Compound & Symmetry & Case & Method & Remark & Result \\
\hline
wurtzite zinc(II) oxide & - & Ir replacing Zn, charge 0, spin 3/2, about C3v symmetry, nucleus: Zn with 4 O at 1.97 Å, 3.31 Å from the atom with the most spin, mean of 3 alike & PBEsol on HSE06 geometries & - & zinc-67 nuclear quadrupole coupling constant (NQCC) 4.00 MHz; site spin magnetisation (Voronoi-cell integration) 0.008 electrons \\
alpha-gallium(III) nitride & - & Al–Zn defect pair (Al$_{\mathrm{Ga}}$–Zn$_{\mathrm{Ga}}$), charge 0, spin 1/2, about C1 symmetry, nucleus: Zn with 4 N at 1.98 to 2.24 Å, part of the defect, 2.24 Å from the atom with the most spin & DFT-HSE06 & - & zinc-67 nuclear quadrupole coupling constant (NQCC) 50.2 MHz; asymmetry parameter of the electric-field-gradient (EFG) tensor 0.01; site spin magnetisation (Voronoi-cell integration) 0.036 electrons; site-projected net spin of s character (PAW sphere) -0.011 electrons; PAW-sphere p spin population of the atom 0.012 electrons; N$_{d}$↑ − N$_{d}$↓ in the atom's PAW sphere 0.036 electrons \\
cubic yttria & - & Zn replacing Y, charge 0, spin 1/2, on the Y site with 6 O at a mean 2.28 Å, about C1 symmetry, nucleus: Zn with 4 O at 2.00 to 2.21 Å, part of the defect, 2.86 Å from the atom with the most spin & r2SCAN on HSE06 geometries & a lower, rearranged state exists; the sign means little, as η is near 1 & zinc-67 nuclear quadrupole coupling constant (NQCC) 7.34 MHz \\
IGZO & P2/m & N–N defect pair (N$_{\mathrm{O}}$–N$_{\mathrm{O}}$), Ga and Zn ordered in rows, charge +2, spin 1, on the O site with 2 Ga and 2 Zn at a mean 1.99 Å and the O site with 3 In and 1 Zn at a mean 2.12 Å, about C1 symmetry, nucleus: Zn with 3 O at 1.89 to 2.02 Å and 2 N at 2.01 to 2.19 Å, 2.01 Å from the atom with the most spin & DD-PBE0 on HSE06 geometries & the ground state is unsure & zinc-67 nuclear quadrupole coupling constant (NQCC) -29.5 MHz; site spin magnetisation (Voronoi-cell integration) 0.037 electrons \\
alpha-aluminum oxide & - & Zn–H defect pair (Zn$_{\mathrm{Al}}$–H$_{\mathrm{i}}$), charge +2, spin 1, about C1 symmetry, nucleus: Zn with 3 O at 1.86 to 1.89 Å, part of the defect, 3.12 Å from the atom with the most spin & DFT-HSE06 & - & zinc-67 nuclear quadrupole coupling constant (NQCC) 46.1 MHz; asymmetry parameter of the electric-field-gradient (EFG) tensor 0.18; site spin magnetisation (Voronoi-cell integration) -0.001 electrons; PAW-sphere p spin population of the atom -0.001 electrons; N$_{d}$↑ − N$_{d}$↓ in the atom's PAW sphere 0.001 electrons \\
wurtzite AlN & P63mc & Zn on Al's site, charge 0, spin 1/2, about C3v symmetry, nucleus: Zn with 4 N at 1.97 to 2.23 Å, part of the defect, 2.23 Å from the atom with the most spin & r2SCAN on HSE06 geometries & - & zinc-67 nuclear quadrupole coupling constant (NQCC) 53.6 MHz; site spin magnetisation (Voronoi-cell integration) 0.054 electrons \\
c-silicon & - & Zn–Cr defect pair (Zn$_{\mathrm{Si}}$–Cr$_{\mathrm{i}}$), charge 0, spin 2, about Cs symmetry, nucleus: Zn with 4 Si at 2.28 to 2.53 Å and 1 Cr at 2.45 Å, part of the defect, 2.45 Å from the atom with the most spin & DD-PBE0 on HSE06 geometries & - & zinc-67 nuclear quadrupole coupling constant (NQCC) -38.5 MHz; site spin magnetisation (Voronoi-cell integration) -0.015 electrons \\
C & Fd-3m & Zn on C's site, charge -1, spin 1/2, about C3v symmetry, nucleus: Zn with 4 C at 1.78 to 1.85 Å, part of the defect, 1.85 Å from the atom with the most spin & r2SCAN on HSE06 geometries & - & zinc-67 nuclear quadrupole coupling constant (NQCC) 84.6 MHz; site spin magnetisation (Voronoi-cell integration) 0.135 electrons \\